Calculated properties

When a free-standing 1.34 nm thick (0001) film of Re (space group P63/mmc) (6 atomic layers) is calculated with RPBE on rescaled r²SCAN geometries (remark: this method missed its lab check on elements' work functions), the WF is 4.75 eV.
We ran a mean-field microkinetic model on rev-vdW-DF2 (worse than guessing on published processes) on thermal ALD of NiAl on Al-terminated NiAl(100) from Ni(CH2CHCH2)Cp, then Al(CH3)3 (doses: 10 Pa for 2 s then 100 Pa for 10 s, with 5 s purges) (remark: this model missed its lab check; growth from the precursor alone may be false; the precursor already loosens a ligand as it lands; the model has no sink for the precursor's carbon, so any that stays limits growth; saturation is unsure, as dense layers rebuild the surface; no growth of NiAl, with solid C favoured; that may be false, as this functional puts deposition too far uphill) and found that its net Al deposition per ALD cycle at 100 °C is 0.00 atoms/nm² and its net Ni deposition per ALD cycle at 100 °C is 0.0062 atoms/nm².